First-principles data

TiRu2Ge, (110) surface slab, thickness ~8 Å, Sn replacing the outermost Ge atoms
functional: WC
workfunction: 4.2 eV

CsClF6 (R-3), (11-20)-oriented surface, 7.9 Å thick film
functional: DFT-LDA
theoretical energy gap: 3.1 eV

CsCO3 (R-3c)
functional: r2SCAN meta-GGA
average volume per atom: 24 A^3/atom

BaCuBi (P-6m2), (11-20)-oriented surface, 6.9 Å thick film
functional: r2SCAN+SOC
E_vac − E_CBM: 3.1 eV